First-principles data

crystal; system; theory; remark; ΔBE(Ti 2p3/2) vs. the substrate peak [eV]; initial-state Ti 2p3/2 chemical shift referenced to the substrate signal [eV]; Ti 2p3/2 core-level shift from the substrate line (final-state part only) [eV]
pristine (001) facet of C54-type TiSi2; "surface Ti atom (bonded to H and 8 Si, and to C of the adsorbate; level with the adsorbate-free surface's top heavy atom) beside intact adsorbed AlEt3, areal coverage of 0.64 per square nanometer"; r2SCAN ΔSCF on r2SCAN+rVV10 geometries; "its lab check passed, but had no case like this; the thin slab distorts; the surface is metastable, as it has a lower form"; 0.54; 0.93; -0.39